crystal & symmetry & case & theory & remark & result \\
\hline
Y-Pd-Ni-In compound YPdNiIn & F$\bar{4}$3m & (110) slab, 4.6 Å film & PBEsol & - & density of electronic states g(E) within roughly 0.2 eV on either side of the Fermi level 0.537 states/eV per atom \\
praseodymium cobalt germanide (PrCoGe$_{3}$) & I4mm & - & r2SCAN & - & density of electronic states g(E) within roughly 0.2 eV on either side of the Fermi level 0.745 states/eV per atom; spin polarization P close to the Fermi level 56.54 %; highest spin moment of any atom 1.955 Bohr magnetons \\
magnesium germanide (Mg$_{3}$Ge$_{2}$) & P4$_{3}$2$_{1}$2 & (100) slab, 10.6 Å film & PBEsol & - & density of electronic states g(E) within roughly 0.2 eV on either side of the Fermi level 0.312 states/eV per atom \\
gold indium antimonide (Au$_{3}$In$_{4}$Sb$_{2}$) & Immm & (010) slab, 9.4 Å film & r2SCAN+SOC & - & density of electronic states g(E) within roughly 0.2 eV on either side of the Fermi level 0.337 states/eV per atom \\
scandium chromium telluride (ScCr$_{2}$Te$_{4}$) & C2/m & (001) slab, 18.4 Å film & rev-vdW-DF2 & - & density of electronic states g(E) within roughly 0.2 eV on either side of the Fermi level 0.596 states/eV per atom; spin polarization P close to the Fermi level 48.36 %; highest spin moment of any atom 3.423 Bohr magnetons \\
Zr-Ru-Rh-Ga compound ZrRuRhGa & F$\bar{4}$3m & - & PBEsol & - & density of electronic states g(E) within roughly 0.2 eV on either side of the Fermi level 0.100 states/eV per atom; G$_{H}$ 95.03 GPa; E$_{Hill}$ 247.8 GPa; elastic tensor component C$_{11}$ 333.5 GPa; elastic tensor component C$_{12}$ 148.9 GPa; elastic tensor component C$_{44}$ 96.90 GPa \\
La-Pt-Pd compound La$_{2}$PtPd & R$\bar{3}$m & (11$\bar{2}$0) slab, 4.2 Å film & PBEsol & - & density of electronic states g(E) within roughly 0.2 eV on either side of the Fermi level 0.941 states/eV per atom \\
hafnium iridium germanide (HfIrGe) & P6$_{3}$mc & - & optB88-vdW & - & density of electronic states g(E) within roughly 0.2 eV on either side of the Fermi level 0.616 states/eV per atom \\
Ta4CoP & P4/mcc & (101) surface, 7.7 Å film & r2SCAN+rVV10 & - & density of electronic states g(E) within roughly 0.2 eV on either side of the Fermi level 0.839 states/eV per atom \\
vanadium platinum boride (VPtB) & Cmcm & (001) slab, 7.3 Å film & mBEEF & - & density of electronic states g(E) within roughly 0.2 eV on either side of the Fermi level 0.713 states/eV per atom \\
W-Ir-Pt compound W$_{2}$IrPt & P4/mmm & (110) slab, 3.9 Å film & HSE12s & doubtful & density of electronic states g(E) within roughly 0.2 eV on either side of the Fermi level 0.441 states/eV per atom \\
Hf5CuZn4 & P4/mmm & (101) surface, 9.5 Å film & PBEsol & - & density of electronic states g(E) within roughly 0.2 eV on either side of the Fermi level 0.973 states/eV per atom \\
LaAu2ZnGa & I-4m2 & (100) surface, 8.6 Å film & PBEsol & - & density of electronic states g(E) within roughly 0.2 eV on either side of the Fermi level 0.680 states/eV per atom \\
Pd-Sn compound Pd$_{13}$Sn$_{2}$ & P$\bar{1}$ & (010) slab, 11.9 Å film & HSEsol & - & density of electronic states g(E) within roughly 0.2 eV on either side of the Fermi level 0.617 states/eV per atom \\
Hf-Mn-Fe compound Hf$_{4}$MnFe$_{3}$ & P4/mmm & - & PBEsol+SOC & - & density of electronic states g(E) within roughly 0.2 eV on either side of the Fermi level 0.629 states/eV per atom; highest spin moment of any atom 0.002 Bohr magnetons \\
Rh-Pt compound RhPt$_{4}$ & R$\bar{3}$m & (10$\bar{1}$1) slab, 7.1 Å film & HSE06 & - & density of electronic states g(E) within roughly 0.2 eV on either side of the Fermi level 0.782 states/eV per atom \\